Calculated properties

## Ga4TeSeS2 (Pm)
DFT (PBEsol) results
harmonic mean of the directional hole effective masses: 0.615 m0
highest Gamma-point phonon wavenumber of the calculated cell: 370.5 1/cm

## Ga3Te2Se (Cm)
r²SCAN+D3(BJ) results
harmonic mean of the directional hole effective masses: 0.371 m0

## Hf2GeSi3N8 (Pm)
mBJ results
remark: doubtful
harmonic mean of the directional hole effective masses: 1.797 m0

## 2H-SnS2 (P-3m1), sheet, 4 layers
PBE+D3(BJ) results
remark: doubtful: differences from other cells or methods may come from unequal k-meshes, smearings or other settings
harmonic mean of the directional hole effective masses: 1.905 m0

## SnWO5 (Pmc2_1)
DFT (LDA) results
remark: doubtful
harmonic mean of the directional hole effective masses: 2.637 m0

## In3AlGa2N6 (Cm)
DFT (PBEsol) results
harmonic mean of the directional hole effective masses: 0.265 m0
mixing enthalpy with respect to Cm InGaN2 and Cm InAlN2: 5.203 meV/atom

## GeSiO3 (R-3), ultrathin sheet, 1 ML
GLLB-SC results
harmonic mean of the directional hole effective masses: 1.899 m0

## ilmenite CdSnO3 (R-3)
DFT (PBEsol) results
remark: doubtful
harmonic mean of the directional hole effective masses: 2.465 m0

## PbSrHf2O6 (P4/mmm)
SCAN results
remark: doubtful
harmonic mean of the directional hole effective masses: 1.505 m0

## Ga6Al5InAs3Sb9 (Cm)
DFT (r2SCAN) results
harmonic mean of the directional hole effective masses: 0.124 m0
mixing enthalpy with respect to R3m Ga2Al2AsSb3 and R3m Ga2In2AsSb3: -4.330 meV/atom

## Na3SbO4 (P2/c)
DFT (PBE) results
remark: doubtful
harmonic mean of the directional hole effective masses: 3.322 m0

## MgHgZn2S4 (P3m1)
DFT (PBEsol) results
harmonic mean of the directional hole effective masses: 0.410 m0
VRH shear modulus G: 21.90 GPa
E_VRH: 59.20 GPa
elastic tensor component C11: 94.74 GPa
elastic tensor component C12: 51.06 GPa

## Ga2Al2Se3S3 (Cm)
DFT (PBEsol) results
harmonic mean of the directional hole effective masses: 0.806 m0
mixing enthalpy with respect to Cm GaAlS3 and Cm GaAlSe3: 3.696 meV/atom

## Sr2ScVO6 (I4/m)
DFT (LDA) results
remark: doubtful
harmonic mean of the directional hole effective masses: 1.659 m0

## SnSiC2 (R3m)
DFT (PBE) results
harmonic mean of the directional hole effective masses: 0.393 m0
VRH shear modulus G: 114.6 GPa
E_VRH: 277.0 GPa
elastic tensor component C11: 325.5 GPa
elastic tensor component C12: 80.67 GPa

## molybdomenite (PbSeO3), ultrathin sheet, 2 monolayers
rVV10 results
harmonic mean of the directional hole effective masses: 3.375 m0

## B4PN3 (P-43m)
GFN1-xTB (tight binding) results
harmonic mean of the directional hole effective masses: 0.557 m0
VRH shear modulus G: 240.7 GPa
E_VRH: 566.7 GPa
highest Gamma-point phonon wavenumber of the calculated cell: 1081 1/cm
mixing enthalpy with respect to F-43m BN and F-43m BP: 416.8 meV/atom
Poisson's ratio ν_H in the Hill approximation: 0.177

## In4Se3S (Cm), sheet, 2 layers
PBE+D3(BJ) results
harmonic mean of the directional hole effective masses: 1.859 m0

## W3MoS8 (Cm), sheet, 1 layer
PBE+D3(BJ) results
harmonic mean of the directional hole effective masses: 0.454 m0

## In2SeS (P3m1), ultrathin sheet, 4 monolayers
GLLB-SC results
harmonic mean of the directional hole effective masses: 2.205 m0

## Mg4S2TeSe (Pm)
PW91 results
harmonic mean of the directional hole effective masses: 0.534 m0

## MnS2 (P-1), ultrathin sheet, 2 monolayers
DFT (LDA) results
harmonic mean of the directional hole effective masses: 9.146 m0

## InGa3Se4 (Cm)
rev-vdW-DF2 results
harmonic mean of the directional hole effective masses: 0.142 m0

## WMo3Te8 (Pmm2)
DFT (LDA) results
remark: doubtful
harmonic mean of the directional hole effective masses: 0.673 m0

## ScAlO3 (R32)
DFT (PBEsol) results
remark: doubtful
harmonic mean of the directional hole effective masses: 1.786 m0

## HfTiS4 (Pc)
DFT (PBE) results
harmonic mean of the directional hole effective masses: 0.395 m0
VRH shear modulus G: 39.40 GPa
E_VRH: 100.5 GPa
Poisson's ratio ν_H in the Hill approximation: 0.275
longitudinal sound velocity v_l (polycrystalline): 4.996 km/s

## β-GaS
DFT (LDA) results
harmonic mean of the directional hole effective masses: 0.359 m0

## SnPtS2Se2 (Pm)
GLLB-SC results
harmonic mean of the directional hole effective masses: 0.330 m0

## Mg5HgSSe5 (Cm)
DFT (PBEsol) results
remark: doubtful
harmonic mean of the directional hole effective masses: 0.844 m0

## Al7InGa2As4Sb6 (Pm)
DFT (r2SCAN) results
harmonic mean of the directional hole effective masses: 0.200 m0
mixing enthalpy with respect to Cm In4GaAs2Sb3 and Cm Al4GaAs2Sb3: 3.079 meV/atom

## Ta2NbN5 (Cmc2_1)
DFT (PBE) results
harmonic mean of the directional hole effective masses: 0.559 m0

## BaCa3Ti4O12 (Im-3m)
DFT (r2SCAN) results
remark: doubtful
harmonic mean of the directional hole effective masses: 1.174 m0